DFT results

Ba2HfTiO6 [P4mm] was studied in HSE06 hybrid DFT, where its high-frequency dielectric constant equals 4.43, its minimum optical phonon frequency at q = 0 equals 90 cm-1 and its highest optical phonon frequency for q → 0 including the nonanalytic term equals 776 cm-1.

Within HSE06 hybrid DFT, Cu2BeGeS4 [I-42m] is found to have a high-frequency dielectric constant of 6.40, a minimum optical phonon frequency at q = 0 of 102 cm-1 and a highest optical phonon frequency for q → 0 including the nonanalytic term of 578 cm-1.

S4SeZn5 [I-4] was studied in r2SCANh, where its high-frequency dielectric constant equals 5.35, its minimum optical phonon frequency at q = 0 equals 92 cm-1 and its highest optical phonon frequency for q → 0 including the nonanalytic term equals 343 cm-1.

Cd5OS4 [Cmc2_1] was studied in r2SCAN meta-GGA, where its high-frequency dielectric constant equals 5.60.

ferropseudobrookite (FeO5Ti2) was studied in HSE06, on the structure from r2SCAN+U, where its high-frequency dielectric constant equals 5.06.

Within HSEsol, Hg2Mg2Se3Te [C2] is found to have a high-frequency dielectric constant of 6.54, a minimum optical phonon frequency at q = 0 of 30 cm-1 and a highest optical phonon frequency for q → 0 including the nonanalytic term of 311 cm-1.

Within DFT (PBEsol), Ba5Nb3O13 [P6_3/m] is found to have a high-frequency dielectric constant of 3.63, a minimum optical phonon frequency at q = 0 of 21 cm-1, a highest optical phonon frequency for q → 0 including the nonanalytic term of 827 cm-1 and a Reststrahlen band width (Re ε < 0) within 770–1250 cm⁻¹ of 23.6 cm-1.

Within HSE06, on the structure from r2SCAN+U, LaMo2O6 [P21] is found to have a high-frequency dielectric constant of 5.13.

Ca2NiWO6 [P21/c] was studied in HSE06, on the structure from r2SCAN+U, where its high-frequency dielectric constant equals 4.40.

O13Sc2Zr5 [R3] was studied in r2SCAN meta-GGA, where its high-frequency dielectric constant equals 4.89, its minimum optical phonon frequency at q = 0 equals 59 cm-1, its highest optical phonon frequency for q → 0 including the nonanalytic term equals 720 cm-1 and its average polar-mode frequency ⟨ω⟩ equals 91 cm-1.

Ca3N3V [Cmcm] was studied in r2SCAN meta-GGA, where its high-frequency dielectric constant equals 7.39, its minimum optical phonon frequency at q = 0 equals 62 cm-1, its highest optical phonon frequency for q → 0 including the nonanalytic term equals 827 cm-1, its frequency of the softest polar mode equals 138 cm-1 and its static birefringence equals 0.738.

Within r2SCANh, HgSn(BO3)2 [R-3] is found to have a high-frequency dielectric constant of 3.58, a minimum optical phonon frequency at q = 0 of 101 cm-1 and a highest optical phonon frequency for q → 0 including the nonanalytic term of 1399 cm-1.